First-principles data

At the LAK on r²SCAN geometries level, an O atom (bonded to 1 In, 1 Ga and 2 Zn; 2.74 Å from the defect) at interstitial H (charge -1; as H on metal; nearest metals Zn at 1.7 Å, Zn at 1.8 Å, In at 2.2 Å, Zn at 2.5 Å and In at 3.2 Å) in a-InGaZnO4 (remark: such values missed their lab check; a learned potential made the glass; usually not the lowest form at this charge) shows a ¹⁷O QCC (C_Q) of -2.03 MHz.